[r²SCAN] InGaZnO4 (amorphous, quench rate = 3 K/ps), In atom (bonded to 6 O; 2.81 Å from the defect) at an O vacancy holding two H (charge +2; as one H on metal and a hydroxyl; the missing O was bonded to 3 Ga; nearest metals Ga at 1.6 Å, Ga at 2.1 Å, Ga at 2.7 Å, Ga at 2.9 Å and In at 3.4 Å) (remark: such values missed their lab check, which had only other elements; a learned potential made the glass; includes a lasting rearrangement of the glass): quadrupole coupling C_Q of ¹¹⁵In = -176 MHz, field-gradient asymmetry η = 0.59